First-principles data

Formula & Case & Method & Remark & Ionisation energy (polarization's positive face) [eV] & Ionisation energy (polarization's negative face) [eV] & Electron affinity (polarization's positive face) [eV] & Electron affinity (polarization's negative face) [eV] & Calculated band gap (counting any surface states) [eV] \\
\hline
substrate-free ZrO2 film with a thickness of 10 cation layers, cut parallel to the (111) plane of the polar Pca21 crystal & c-axis polarization, per 46 Å² cell: 1 extra F⁻ on the positive side, 1 F in place of O on the negative side & one-shot HSE06 on r2SCAN+rVV10 orbitals and geometries & not checked against measurements; the k-mesh can miss a band edge & 7.92 & 7.50 & 2.67 & 2.25 & 5.25 \\